First-principles data

| Formula | Symmetry | Method | Result |
|---|---|---|---|
| TiRh2Ir | P4/mmm | r2SCAN | field gradient Vzz (Ir) -7.63 ×10²¹ V/m²; field gradient's asymmetry (Ir) 0.00; quadrupole coupling size (Ir) 150 MHz; highest NQR line (Ir) 75.2 MHz |
| C14H13AuCl2N4O2 | P-1, #2 | r2SCAN+rVV10 | field gradient Vzz (Au) -11.1 ×10²¹ V/m²; field gradient's asymmetry (Au) 0.89; quadrupole coupling size (Au) 147 MHz; highest NQR line (Au) 82.6 MHz |
| PtInGa4 | P21/m, #11 | r2SCAN | field gradient Vzz (Pt) -9.78 ×10²¹ V/m²; field gradient's asymmetry (Pt) 0.51 |
| trigonal GST427 | - | r2SCAN+rVV10 | field gradient Vzz (Sb) 0.74 ×10²¹ V/m²; field gradient's asymmetry (Sb) 0.00; quadrupole coupling size (Sb) 9.78 MHz; highest NQR line (Sb) 2.93 MHz |
| Y4Fe3IrSi4 | P-4m2, #115 | r2SCAN | field gradient Vzz (Ir) 10.5 ×10²¹ V/m²; field gradient's asymmetry (Ir) 0.35; quadrupole coupling size (Ir) 208 MHz; highest NQR line (Ir) 106 MHz |
| CuAgAu2 | P4/mmm | r2SCAN | field gradient Vzz (Au) 5.77 ×10²¹ V/m²; field gradient's asymmetry (Au) 0.00; quadrupole coupling size (Au) 76.3 MHz; highest NQR line (Au) 38.2 MHz |
| Ca3CoGa3Ge2 | P-62m | r2SCAN | field gradient Vzz (Ca) -1.34 ×10²¹ V/m²; field gradient's asymmetry (Ca) 0.95; quadrupole coupling size (Ca) 1.32 MHz; highest NQR line (Ca) 0.255 MHz; field gradient Vzz (Co) 9.01 ×10²¹ V/m²; field gradient's asymmetry (Co) 0.63 |
| BaLa2Ni | R3m, #160 | r2SCAN | field gradient Vzz (Ba) 1.37 ×10²¹ V/m²; field gradient's asymmetry (Ba) 0.00; quadrupole coupling size (Ba) 7.82 MHz; highest NQR line (Ba) 3.91 MHz; field gradient Vzz (Ni) -1.17 ×10²¹ V/m²; field gradient's asymmetry (Ni) 0.00 |
| K3HgZn2F9 | P-3m1 | r2SCAN | field gradient Vzz (Hg) -6.61 ×10²¹ V/m²; field gradient's asymmetry (Hg) 0.00; quadrupole coupling size (Hg) 61.8 MHz; highest NQR line (Hg) 30.9 MHz |
| AuInSe2 | I-42m, #121 | r2SCAN+rVV10 | field gradient Vzz (Au) -48.4 ×10²¹ V/m²; field gradient's asymmetry (Au) 0.51; quadrupole coupling size (Au) 640 MHz; highest NQR line (Au) 333 MHz |
| LaYAuZn | P4mm, #99 | r2SCAN | field gradient Vzz (Au) -10.3 ×10²¹ V/m²; field gradient's asymmetry (Au) 0.00; quadrupole coupling size (Au) 137 MHz; highest NQR line (Au) 68.4 MHz |
| PtAuAl2 | P4mm, #99 | r2SCAN | field gradient Vzz (Pt) -14.5 ×10²¹ V/m²; field gradient's asymmetry (Pt) 0.00; field gradient Vzz (Au) -17.8 ×10²¹ V/m²; field gradient's asymmetry (Au) 0.00; quadrupole coupling size (Au) 236 MHz; highest NQR line (Au) 118 MHz |
| AuRuTe4 | P2/m, #10 | r2SCAN+rVV10 | field gradient Vzz (Au) 27.7 ×10²¹ V/m²; field gradient's asymmetry (Au) 0.49; quadrupole coupling size (Au) 367 MHz; highest NQR line (Au) 191 MHz |
| Ba3SrGa2 | Pmc21, #26 | r2SCAN | field gradient Vzz (Sr) 0.99 ×10²¹ V/m²; field gradient's asymmetry (Sr) 0.50; quadrupole coupling size (Sr) 7.30 MHz; highest NQR line (Sr) 1.19 MHz |
| Sc2NiPt | Amm2, #38 | r2SCAN | field gradient Vzz (Pt) -22.5 ×10²¹ V/m²; field gradient's asymmetry (Pt) 0.35 |
| Sc3Ir2Si4 | C2/m, #12 | r2SCAN | field gradient Vzz (Ir) 16.0 ×10²¹ V/m²; field gradient's asymmetry (Ir) 0.95; quadrupole coupling size (Ir) 315 MHz; highest NQR line (Ir) 179 MHz |